Calculated properties

According to LDA, GaCuInO4 in R3m (under 7.5 GPa) has a magnetic moment of 0.15 μB per atom.